First-principles data

- As₂La₆SSe₃ (space group C2/m): r²SCAN+rVV10 lanthanum 5d occupation number per atom 2.0, lanthanum 4f occupation number per atom 0.2, lanthanum 4f band centre (filled states only, Fermi level at zero) -2.37 eV, arsenic 4s occupation number per atom 1.4, arsenic 4s band centre (filled states only, Fermi level at zero) -10.65 eV, arsenic 4p occupation number per atom 3.7
- YMg4Zn (space group Pmma): r²SCAN yttrium 4d occupation number per atom 2.7, yttrium 4d band centre (filled states only, Fermi level at zero) -1.26 eV, zinc 3d occupation number per atom 10, zinc 3d band centre (filled states only, Fermi level at zero) -7.58 eV
- Ca7SnGe2N2 (space group Cmmm): r²SCAN tin 5s occupation number per atom 1.7, tin 5s band centre (filled states only, Fermi level at zero) -6.56 eV, tin 5p occupation number per atom 4.4, tin 5p band centre (filled states only, Fermi level at zero) -0.99 eV, germanium 4s occupation number per atom 1.7, germanium 4s band centre (filled states only, Fermi level at zero) -8.04 eV
- C₆H₃N₃O₂S (space group P2₁/c): r²SCAN+rVV10 carbon 2p occupation number per atom 2.7, centre of gravity of the occupied C 2p states with respect to the top of the valence band -4.59 eV, hydrogen 1s occupation number per atom 0.7, centre of gravity of the occupied H 1s states with respect to the top of the valence band -5.25 eV, oxygen 2p occupation number per atom 4.4, centre of gravity of the occupied O 2p states with respect to the top of the valence band -3.00 eV
- HfMgPt₄Zn₂ (space group P4/mmm): r²SCAN hafnium 5d occupation number per atom 3.1, hafnium 5d band centre (filled states only, Fermi level at zero) -3.72 eV, platinum 5d occupation number per atom 9.2, platinum 5d band centre (filled states only, Fermi level at zero) -3.64 eV, zinc 3d occupation number per atom 10, zinc 3d band centre (filled states only, Fermi level at zero) -7.52 eV
- Ti4AuC2Sb (space group P-6m2): r²SCAN antimony 5s occupation number per atom 1.6, antimony 5s band centre (filled states only, Fermi level at zero) -10.40 eV, antimony 5p occupation number per atom 3.5
- N₃RuSr₃ (space group Cmcm): r²SCAN ruthenium 4d occupation number per atom 6.5, centre of gravity of the occupied Ru 4d states with respect to the top of the valence band -3.72 eV, nitrogen 2p occupation number per atom 4.4, centre of gravity of the occupied N 2p states with respect to the top of the valence band -3.63 eV
- CuGaMg₃RhY₃ (space group P-6): r²SCAN gallium 4s occupation number per atom 1.3, gallium 4s band centre (filled states only, Fermi level at zero) -6.28 eV, gallium 4p occupation number per atom 2.9, gallium 4p band centre (filled states only, Fermi level at zero) -1.73 eV
- La8O3N4 (space group C2/m): r²SCAN lanthanum 5d occupation number per atom 1.6, lanthanum 5d band centre (filled states only, Fermi level at zero) -2.54 eV, lanthanum 4f occupation number per atom 0.2, lanthanum 4f band centre (filled states only, Fermi level at zero) -2.57 eV, oxygen 2p occupation number per atom 4.8, oxygen 2p band centre (filled states only, Fermi level at zero) -4.86 eV
- K4TlNp3O12 (space group Im-3m): r²SCAN+U potassium 3p occupation number per atom 6.0, potassium 3p band centre (filled states only, Fermi level at zero) -13.72 eV, thallium 6s occupation number per atom 1.2, thallium 6s band centre (filled states only, Fermi level at zero) -5.13 eV, thallium 6p occupation number per atom 0.7, thallium 6p band centre (filled states only, Fermi level at zero) -4.98 eV
- K2PtI6 (space group P4/mnc): r²SCAN+rVV10 potassium 3p occupation number per atom 6.0, centre of gravity of the occupied K 3p states with respect to the top of the valence band -13.10 eV, platinum 5d occupation number per atom 8.7, centre of gravity of the occupied Pt 5d states with respect to the top of the valence band -3.45 eV, iodine 5p occupation number per atom 5.3, centre of gravity of the occupied I 5p states with respect to the top of the valence band -1.63 eV
- Au₃Ba₂Ge₅ (space group Ibam): r²SCAN barium 5p occupation number per atom 6.0, barium 5p band centre (filled states only, Fermi level at zero) -13.65 eV, gold 5d occupation number per atom 9.6, gold 5d band centre (filled states only, Fermi level at zero) -5.01 eV, germanium 4s occupation number per atom 1.6, germanium 4s band centre (filled states only, Fermi level at zero) -8.36 eV
- MgNb₂O₁₂Pb₄Ti (space group Pmm2): r²SCAN niobium 4d occupation number per atom 2.5, centre of gravity of the occupied Nb 4d states with respect to the top of the valence band -4.04 eV, oxygen 2p occupation number per atom 4.9, centre of gravity of the occupied O 2p states with respect to the top of the valence band -2.55 eV
- Cu₄Ga₂Sc₃ (space group P-3m1): r²SCAN scandium 3d occupation number per atom 2.0, scandium 3d band centre (filled states only, Fermi level at zero) -2.17 eV, copper 3d occupation number per atom 9.7, copper 3d band centre (filled states only, Fermi level at zero) -3.51 eV, gallium 4s occupation number per atom 1.3, gallium 4s band centre (filled states only, Fermi level at zero) -6.94 eV
- NY₂ (space group R-3m): r²SCAN+rVV10 yttrium 4d occupation number per atom 1.8, yttrium 4d band centre (filled states only, Fermi level at zero) -2.07 eV, nitrogen 2p occupation number per atom 4.1, nitrogen 2p band centre (filled states only, Fermi level at zero) -3.86 eV
- C₁₅H₉BrN₂O (space group P-1): r²SCAN+rVV10 carbon 2p occupation number per atom 2.7, centre of gravity of the occupied C 2p states with respect to the top of the valence band -4.82 eV, hydrogen 1s occupation number per atom 0.7, centre of gravity of the occupied H 1s states with respect to the top of the valence band -5.77 eV, oxygen 2p occupation number per atom 4.6, centre of gravity of the occupied O 2p states with respect to the top of the valence band -2.99 eV